| Formula | Symmetry | System | Theory | Remark | Result |
|---|---|---|---|---|---|
| Si2GeGa | #8 | - | PET-OMAD-S (machine-learned potential) | doubtful: it relaxed to a cell whose proportions differ from the given one's by over 8% | V/N 18 Å3/atom |
| ordered PbSe0.5Te0.5 | #26 | - | PBEsol | - | volumetric mass density 6.834 g/cc; avg. NN distance r_NN 2.977 Å; lattice parameter a 4.788 Å; b-axis length 9.909 Å; c 6.360 Å; average Pb-site bond length (4 nearest neighbors) 3.058 Å |
| ordered CsNa0.5Li0.5Se | #115 | - | r2SCAN | - | ε(0) 10 |
| OsTlOCl4 | #12 | (100) biaxial strain, ε_∥ = +3%, ε_⊥ = 0 | HISS | - | D(E) averaged from about 0.2 eV below to about 0.2 eV above E_F 0.298 states/eV per atom |
| CaPtP | #194 | - | PET-OMat-S (machine-learned potential) | - | bulk modulus K 89 GPa |
| MgHfPd2 | #225 | - | r2SCAN | without LO-TO splitting | highest Γ-point phonon frequency 264 1/cm |
| ordered In0.25Ga0.25Al0.5Sb0.75As0.25 | #8 | - | PBEsol | - | Vickers hardness H_V from an empirical formula 4.395 GPa; aggregate compressional wave velocity V_P 4.340 km/s; shear sound speed (polycrystalline) 2.432 km/s; Debye temperature from elastic constants 263.4 K |
| CdAu2Al | #123 | - | MACE-MPA-0 (machine-learned potential) | doubtful: it relaxed to a cell whose proportions differ from the given one's by over 8%; without LO-TO splitting | highest Γ-point phonon frequency 166 1/cm |
| HfPdGa | #187 | - | r2SCAN | without LO-TO splitting | highest Γ-point phonon frequency 228 1/cm |
| SrPbS2 | #123 | - | PBEsol | - | ΔH_f -1.4 eV/atom |
| Co4HfGa3 | #229 | - | HSE12 | doubtful | energy relative to the composition-weighted average of CoGa and CoHf in their Pm-3m forms -139.3 meV atom⁻¹ |
| Cd6Se3Te2S | #157 | - | SG4 | - | theoretical electronic band gap 0.6 eV |